Simulation summary

| crystal | symmetry | system | theory | electron affinity [eV] |
|---|---|---|---|---|
| tetragonal PtS | P4₂/m | (001) face, half a layer of Pt termination above 2 S, from the bulk band edges | HSE06 | 5.33 |
| BiScO3 | C2/c | (20-1) surface, ending in half a plane of Sc over Bi, from the bulk band edges | r2SCAN | 1.79 |
| orthorhombic MgTa₂S₄ | Imm2 | (010) face, Mg termination above 2 S, from the bulk band edges | HSE06 | 3.32 |
| LiMgInMo3O12 | P-1 | (01-1) surface, ending in 3 O over 2 O and LiMgInO, from the bulk band edges | r2SCAN | 3.81 |
| trigonal AgAsSeO₆ | P312 | (10-10) face, AgO₂ termination above As, from the bulk band edges | r2SCAN | 6.75 |
| černýite (Cu₂CdSnS₄) | - | (110) face, CdSnS₂ termination above Cu₂S₂, from the bulk band edges | r2SCAN | 4.93 |
| KHTeOF4 | P21 | (10-1) surface, ending in half a plane of F over half a plane of F and Te, from the bulk band edges | r2SCAN | 1.96 |
| triclinic BaRh₂(P₂O₇)₂ | P-1 | (01-1) face, O (out of RhO) termination above Rh (out of RhO) and O, from the bulk band edges | r2SCAN | 4.29 |
| rhombohedral Ca₄NiO₆ | R-3c | (10-11) face, O termination above 2 Ca, from the bulk band edges | HSE06 | 1.84 |
| alpha-SrCN₂ | - | (011) face, N termination above SrC, from the bulk band edges | HSE06 | 0.51 |
| Sr8Bi4OF2 | I4/mmm | (101) surface, ending in Sr over Bi, Sr and F, from the bulk band edges | HSE06 | 1.48 |
| monoclinic Cu₂SiS₃ | Cc | (201) face, Cu (out of CuS) termination above S (out of SiS), Cu, CuS and SiS, from the bulk band edges | HSE06 | 3.80 |